First-principles data

Formula  Symmetry  Case  Theory  Result
BPtV(001) surface  Cmcm  slab thickness = 7.3 Å  r2SCAN+SOC  workfunction 4.53 eV
HfSb$_{2}$ScTi$_{2}$(100) surface  I4mm  slab thickness = 3.9 Å  TM  workfunction 3.71 eV
fergusonite LuNbO$_{4}$  -  Sb substitutional on Nb, on 1 of 4 sublattice sites  DFT-PBEsol  calculated widest DOS gap near the Fermi level E$_{F}$ 3.295 eV; calculated HOMO-LUMO gap 3.295 eV
S$_{10}$Sn$_{4}$Zr  C2/m  two-dimensional crystal, 2 ML  HSE06+D3(BJ)  ionization energy 7.30 eV